Calculated properties

formula  system  method  remark  result
amorphous indium gallium zinc oxide with an atomic ratio of In:Ga:Zn = 1:1:4  Zn atom (bonded to 4 O at 1.96 to 2.10 Å), defect-free, quenched sample 5  r2SCAN with semicore states  such values missed their lab check; a learned potential made the glass  quadrupole coupling C_Q of ⁶⁷Zn 24.8 MHz
amorphous indium gallium zinc oxide with an atomic ratio of In:Ga:Zn = 5:1:3  Zn atom (bonded to 4 O at 1.94 to 2.06 Å), defect-free, quenched sample 6  LAK on r2SCAN geometries  such values missed their lab check; a learned potential made the glass  quadrupole coupling C_Q of ⁶⁷Zn 20.1 MHz
amorphous In-Ga-Zn oxide (In:Ga:Zn = 1:3:6)  Zn atom (bonded to 4 O; 2.65 Å from the defect) at an O vacancy (charge 0; the missing O was bonded to 1 Ga and 3 Zn; nearest metals Zn at 1.5 Å, Ga at 1.6 Å, Zn at 2.0 Å, Zn at 2.7 Å and Zn at 3.5 Å)  LAK on r2SCAN geometries  such values missed their lab check; a learned potential made the glass; the sign means little, as η is near 1  quadrupole coupling C_Q of ⁶⁷Zn 30.1 MHz
amorphous In-Zn oxide (In:Zn = 1:2)  Zn atom (bonded to 4 O; 3.93 Å from the defect) at an O vacancy with two H 4.1 and 4.2 Å away (charge 0; as two H on metals; the missing O was bonded to 4 In; the metals nearest to the vacant site are In at 2.3 Å, In at 2.6 Å, In at 2.6 Å, In at 2.8 Å and Zn at 3.0 Å)  r2SCAN  such values missed their lab check; a learned potential made the glass  quadrupole coupling C_Q of ⁶⁷Zn 22.5 MHz; field-gradient asymmetry η 0.89
amorphous GaZnO_x (Ga/Zn = 1/5)  Zn atom (bonded to 4 O; 3.63 Å from the defect) at an O vacancy holding one H (charge +1; as H on metal; the missing O was bonded to 1 Ga and 2 Zn; nearest metals Zn at 1.7 Å, Zn at 1.8 Å, Ga at 2.9 Å, Zn at 3.0 Å and Zn at 3.5 Å)  HSE06 on r2SCAN geometries  such values missed their lab check; a learned potential made the glass  quadrupole coupling C_Q of ⁶⁷Zn -26.6 MHz
amorphous indium gallium zinc oxide with an atomic ratio of In:Ga:Zn = 1:2:1  Zn atom (bonded to 4 O at 1.90 to 2.03 Å), defect-free, quenched sample 8  LAK on r2SCAN geometries  such values missed their lab check; a learned potential made the glass  quadrupole coupling C_Q of ⁶⁷Zn 29.9 MHz
amorphous InZnO_x (In/Zn = 1/5)  Zn atom (bonded to 4 O; 3.25 Å from the defect) at an O vacancy with one H 2.6 Å away (charge +1; as H on metal; the missing O was bonded to 1 In and 3 Zn; the metals nearest to the vacant site are Zn at 2.4 Å, Zn at 2.6 Å, Zn at 2.7 Å, In at 2.9 Å and Zn at 3.1 Å)  LAK on r2SCAN geometries  such values missed their lab check; a learned potential made the glass; includes a lasting rearrangement of the glass  quadrupole coupling C_Q of ⁶⁷Zn 26.7 MHz
amorphous GaZnO_x (Ga/Zn = 2/1)  Zn atom (bonded to 4 O at 1.84 to 2.07 Å), defect-free, quenched sample 5  LAK on r2SCAN geometries  such values missed their lab check; a learned potential made the glass  quadrupole coupling C_Q of ⁶⁷Zn -30.6 MHz
amorphous indium gallium zinc oxide with an atomic ratio of In:Ga:Zn = 2:1:3  Zn atom (bonded to 5 O; 3.46 Å from the defect) at an O vacancy (charge +2; the missing O was bonded to 2 In and 1 Zn; nearest metals In at 2.3 Å, In at 2.5 Å, Zn at 2.8 Å, Ga at 2.9 Å and Ga at 3.0 Å)  r2SCAN  such values missed their lab check; a learned potential made the glass  quadrupole coupling C_Q of ⁶⁷Zn 17.3 MHz; field-gradient asymmetry η 0.77
amorphous indium gallium zinc oxide with an atomic ratio of In:Ga:Zn = 1:1:2  Zn atom (bonded to 3 O and 1 H; to 4 O without the defect; 1.72 Å from the defect) at an O vacancy holding one H (charge +1; as H on metal; the missing O was bonded to 1 Ga and 3 Zn; nearest metals Zn at 1.8 Å, Zn at 1.8 Å, Zn at 2.2 Å, Ga at 2.7 Å and Zn at 3.3 Å)  LAK on r2SCAN geometries  such values missed their lab check; a learned potential made the glass  quadrupole coupling C_Q of ⁶⁷Zn 25.4 MHz
amorphous InZnO_x (In/Zn = 1/1)  Zn atom (bonded to 4 O; 2.54 Å from the defect) at an O vacancy with one H 2.0 Å away (charge -1; as H on metal; the missing O was bonded to 1 In and 3 Zn; the metals nearest to the vacant site are In at 1.6 Å, Zn at 1.9 Å, Zn at 2.1 Å, Zn at 2.6 Å and Zn at 3.3 Å)  r2SCAN  such values missed their lab check; a learned potential made the glass; it may ionize in a larger cell; metals trap two of the electrons, and in HSE06 such forms are almost never as stable as charge +1  quadrupole coupling C_Q of ⁶⁷Zn 22.2 MHz; field-gradient asymmetry η 0.15
amorphous InZnO_x (In/Zn = 1/3)  Zn atom (bonded to 4 O; 3.53 Å from the defect) at an O vacancy (charge +2; the missing O was bonded to 1 In and 3 Zn; nearest metals Zn at 2.1 Å, Zn at 2.1 Å, In at 2.5 Å, Zn at 2.8 Å and In at 3.3 Å)  HSE06 on r2SCAN geometries  such values missed their lab check; a learned potential made the glass  quadrupole coupling C_Q of ⁶⁷Zn -15.8 MHz